Compound	System	Functional	Remark	net energy change of the relaxed slab plus any departed species at rest, relative to the pristine slab and the free projectile [eV]
fluorinated m-HfO₂(1̄11) (18.3 F/nm²)	one impact of a neutral 25 eV Ne atom, 0° incidence (along the normal), aimed 0.1 Å from the top Hf atom, passing an F 1.8 Å above the top at 0.54 Å and an Hf at the top at 0.10 Å, slab temperature 0 K	RPBE on r2SCAN geometries	not checked against measurements; one trajectory, not a mean	1.99
Si(100)-2×1 fully covered by Br-Si-Si-Br dimers	one impact of a neutral 50 eV Ar atom, along the normal, straight-in line passing 0.93 Å from Br (z = +2.1 Å) and 0.70 Å from Si (z = 0), z from the top, slab at 0 K	RPBE on r2SCAN geometries	not checked against measurements; one trajectory, not a mean	5.98